baddeleyite (ZrO2), Cl–Al complex (Cl_O–Al_Zr), charge +1, spin 1/2, on the O site with 3 Zr at a mean 2.09 Å, about C1 symmetry, nucleus: O with 3 Zr at 2.17 to 2.24 Å, with the most spin / r2SCAN on HSE06 geometries (remark: this charge is never the stable one) / quadrupole coupling eQVzz/h of ¹⁷O: -11.1 MHz / net spin on the atom (in its Voronoi cell): 0.702 electrons
monoclinic HfO2 (P21/c), vacancy–Sc complex (V_O–Sc_Hf), charge +2, spin 1/2, on the O site with 3 Hf at a mean 2.08 Å, about C1 symmetry, nucleus: O with 1 Sc at 2.17 Å and 2 Hf at 2.19 to 2.31 Å, with the most spin / r2SCAN on HSE06 geometries / quadrupole coupling eQVzz/h of ¹⁷O: -11.1 MHz / net spin on the atom (in its Voronoi cell): 0.669 electrons
ordered Hf0.5Zr0.5O2 (Pc), Si–Si complex (Si_Hf–Si_Hf), polar orthorhombic phase, Hf and Zr in alternate (001) planes, charge +1, spin 1/2, about C1 symmetry, nucleus: O with 1 Si at 1.65 Å and 2 Zr at 2.18 to 2.34 Å, 2.56 Å from the atom with the most spin / r2SCAN on HSE06 geometries (remark: a lower, rearranged state exists) / quadrupole coupling eQVzz/h of ¹⁷O: -4.03 MHz / net spin on the atom (in its Voronoi cell): 0.066 electrons
alpha-Al2O3 (R-3c), Mg on Al's site next to N on O's site, charge 0, spin 1, about C1 symmetry, nucleus: O with 3 Al at 1.83 to 1.94 Å and 1 Mg at 2.07 Å, 2.7 Å from the atom with the most spin / PBEsol on HSE06 geometries (remark: the sign means little, as η is near 1) / quadrupole coupling eQVzz/h of ¹⁷O: 2.15 MHz